{"compound": "LaRu2AsP", "space_group": "I4mm", "method": "rev-vdW-DF2", "average DOS within approximately ±0.2 eV of the Fermi level [states/eV per atom]": 0.512}
{"compound": "BeZnTeSe", "space_group": "Cc, monoclinic", "method": "PET-MAD-S 1.6 (machine-learned potential)", "E_form [eV atom⁻¹]": -0.70}